DFT results

r2SCAN+rVV10//rev-vdW-DF2 run on loss of a C atom from CHC* to the Ir(100) surface, leaving CH* + C* (remark: not checked against measurements) finished: reaction energy (each species adsorbed separately) = -0.71 eV
rev-vdW-DF2 on r2SCAN+rVV10 geometries run on amorphous-phase WO3, one Ar atom, at one cell's bottleneck, centred 3.4 Å from the nearest atom of the undisturbed glass, closest contact Ar to O 3.40 Å (remark: not checked against measurements; a learned potential made the glass; its cells are open ones, with large voids; one of the path's saddles is unconfirmed, so the barrier may be too low; counted from a lower form of the glass) finished: barrier to diffusion (highest point of the easiest path through the glass, relative to the lowest site) = 0.11 eV
LAK on r2SCAN geometries run on amorphous multicomponent oxide with In, Ga and Zn cations in a mole ratio of 1:3:6, Zn atom (bonded to 4 O; 3.20 Å from the defect) at two interstitial H from a split H2 (charge 0; as one H on metal and a hydroxyl; the metals nearest to either H are Zn at 1.7 Å, Zn at 1.8 Å, Ga at 2.3 Å, Zn at 2.5 Å and In at 2.7 Å) (remark: such values missed their lab check; a learned potential made the glass; the sign means little, as η is near 1) finished: quadrupole coupling C_Q of ⁶⁷Zn = -14.7 MHz
HISS run on a Ge dangling bond (backed by two Si and one Ge) with N in place of the Ge near the interface of SiO2 on relaxed Si0.5Ge0.5(001), 1.4 Å into the Si0.5Ge0.5 from interface 1 (remark: one site in one model; not checked against measurements) finished: passivation reaction energy (negative if exothermic) exchanging atoms with N2 molecules and Ge (Fermi level at mid-gap of Si0.5Ge0.5) = -0.53 eV
r2SCAN ΔSCF on r2SCAN+rVV10 geometries run on a-InGaZnO4 with OH coverage of 6.9 nm⁻², N atom (in C3H10NOSn; bonded to 2 C and Sn, and to Ga of the surface) of the adsorbed product of the step O-SnMe(NMe2)2* + H2O → O-SnMe(NMe2)(OH)* + HNMe2 (earlier: SnMe(NMe2)3 binds at O-H and loses NMe2 as HNMe2), coverage 0.86 per nm² (remark: its lab check passed, but had no case like this; one small patch, and a learned potential made the glass; the surface is metastable, as it has a lower form; the product may have lower forms) finished: core-level N 1s binding energy (from the vacuum level of the adsorbate-free surface, calibrated to one measured line) = 403.93 eV
PBEsol ΔSCF on r2SCAN+rVV10 geometries run on α-cristobalite SiO2(101) with 4.9 single silanols per nm², surface O atom (bonded to Si, and to Sb of the adsorbate; 0.4 Å below the adsorbate-free surface's top heavy atom) beside the adsorbed product of the step O-Sb(OEt)2* + Se(SiMe3)2 → O-Sb(OEt)(Se(SiMe3))* + SiMe3(OEt) (earlier: Sb(OEt)3 binds at O-H and loses OEt as EtOH), coverage 0.61 per nm² (remark: its lab check passed, but had no case like this; the product may have lower forms; less sure, as electrons probably drifted into a level that the hole pulls down) finished: core-level O 1s binding energy (from the vacuum level of the adsorbate-free surface, calibrated to one measured line) = 536.84 eV, core-level O 1s binding-energy shift (relative to the substrate's own line) = -1.10 eV
PBEsol at r2SCAN's lattice run on aluminum arsenide (AlAs), Be–Si complex (Be_Al–Si_Al), charge 0, Cs symmetry, local vibrational mode: the 3rd highest of 3 (remark: may lie within the host's longitudinal optical band) finished: harmonic wavenumber (64-site cell, one k-point) = 421 cm-1
DD-r2SCAN run on 4H-silicon carbide, Ge–Mg complex (Ge_Si–Mg_Si), on the hexagonal site of Si and the quasi-cubic site of Si, net spin 1 μB at charge -1 and 0 μB at charge -2 (remark: the pair isn't bound at some charges) finished: mass-weighted displacement ΔQ between the charge states (-1/-2) = 0.85 amu^½ Å, largest displacement of an atom between the charge states (-1/-2) = 0.07 Å
HSE06-D3(BJ)//r2SCAN+rVV10 run on fluorine-terminated m-ZrO2(-111) with a F surface density of 18.0 nm⁻², reaction ZrBr3* + F* → Zr vacancy + ZrFBr3(g) at a top Zr atom (originally bonded to 6 F; already out on the surface, 6.4 Å from its lattice site), in a rebuilt form of the surface, 1.33 nm² cell (remark: not checked against measurements; the surface has many rebuilt forms, and lower ones may exist; the surface is metastable, as it has a lower form) finished: desorption energy of the etch product = 2.61 eV
PBEsol run on perovskite-phase CaTiO3 with Ba occupying 1 of the Ca sites and Zr occupying 1 of the Ti sites in 8 formula units, one quasi-random cell, stress-free, space group P1 (remark: not checked against measurements) finished: highest zone-center optical phonon (40-atom cell, no LO-TO splitting) = 805 cm-1
HSE06 run on monoclinic gallium(III) oxide, Li–Zn complex (Li_Ga–Zn_Ga), charge 0, spin 1/2, on the Ga site with 4 O at a mean 1.84 Å and the Ga site with 4 O at a mean 1.84 Å, about C1 symmetry, nucleus: O with 2 Ga at 1.87 to 1.98 Å and 1 Li at 1.93 Å, with the most spin finished: isotropic ¹⁷O hyperfine coupling a = -79.2 MHz, axial ¹⁷O hyperfine coupling b (A∥ = a + 2b) = -103 MHz, quadrupole coupling eQVzz/h of ¹⁷O = -8.72 MHz, field-gradient asymmetry η = 0.76, net spin on the atom (in its Voronoi cell) = 0.654 electrons, net s spin on the atom (in its PAW sphere) = 0.014 electrons
optB88-vdW//rev-vdW-DF2 run on dissociation of adsorbed SiH2Cl2 into adsorbed SiH2Cl and Cl on the F-covered, Si-terminated Mo3Si(110) surface (14.8 F nm⁻²), 1.35 nm² cell (remark: the same calculation in rev-vdW-DF2 missed its lab check on clean surfaces' barriers; the surface itself rearranges; the layer rearranges into a lower form than its reference; it may split as it lands; the layer has a lower arrangement that the search missed; counts from the reactant's rearranged layer; the top may be too high, as its layer is in a higher form than the reactant's; may include a further rebuilding of the surface) finished: activation barrier from the adsorbed reactant = 2.48 eV
DD-r2SCAN run on wurtzite GaN (P63mc), Be on Ga's site next to Fe on Ga's site, in its lowest form at each charge (remark: not checked against measurements) finished: relaxation volume (charge +1, Fermi level at the valence band top) = -3.6 Å³, relaxation volume (charge +1, Fermi level at the conduction band bottom) = 2.4 Å³, slope of the formation energy with tensile biaxial strain in the (001) plane (charge +1, Fermi level at the valence band top) = 114 meV/%, slope of the formation energy with tensile strain under uniaxial stress along [100] (charge +1, Fermi level at the valence band top, minimum over orientations) = 21 meV/%, slope of the formation energy with tensile strain under uniaxial stress along [100] (charge +1, Fermi level at the valence band top, maximum over orientations) = 74 meV/%
PBE0-D3(BJ)//ωB97X-D3(BJ) run on protonolysis reaction Zr(NH2)F3(g) + NH3(g) → Zr(NH2)2F2(g) + HF(g) (remark: the same calculation in ωB97M-V missed its lab check on transition metals' reaction enthalpies) finished: reaction enthalpy at 298 K = 109.4 kJ/mol
r2SCAN+rVV10 run on wz-ZnO:Na,Al with 25% Na and 25% Al as percentages of all cation sites, stress-free, one quasi-random Zn24Na12Al12O48 cell (remark: not checked against measurements) finished: longitudinal sound speed along c at open circuit = 6.45 km/s
HSE06 on r2SCAN geometries run on amorphous In-Ga-Zn oxide (In:Ga:Zn = 1:4:1), O atom (bonded to 1 In and 3 Ga at 1.93 to 2.25 Å), defect-free, quenched sample 5 (remark: such values missed their lab check; a learned potential made the glass) finished: quadrupole coupling C_Q of ¹⁷O = 3.44 MHz